## LaCo₂Ga₅ [Immm]
HSE06 results
cell volume per atom: 16.8 Å^3/atom

## Zr₃WO₈ [P1]
PBEsol results
cell volume per atom: 11.3 Å^3/atom

## Cs3RbTe2 [P-4m2], -0.75% biaxial strain in the (001) plane
r2SCAN results
cell volume per atom: 57.7 Å^3/atom

## Cd₂MnCl₆ [P3̄1m]
optPBE-vdW results
cell volume per atom: 25.1 Å^3/atom